## CH3NCH2 adsorbed on Al-terminated D023-ZrAl3(110)
rev-vdW-DF2 results
vibrational zero-point energy change accompanying adsorption: 0.04 eV
q_Bader(ads): -1.50 e
ΔΦ_ads at an area of 1.47 nm² per adsorbate: -0.10 eV
largest harmonic frequency of the adsorbed species: 2957 1/cm

## Al(C2H5)2(dmap) adsorbed on Al/Cu-terminated η2-CuAl(001) (axes b < c < a), dmap: 1-dimethylamino-2-propoxide
rev-vdW-DF2 results
vibrational zero-point energy change accompanying adsorption: 0.01 eV
q_Bader(ads): -0.49 e
ΔΦ_ads at an area of 1.48 nm² per adsorbate: -0.93 eV
largest harmonic frequency of the adsorbed species: 3034 1/cm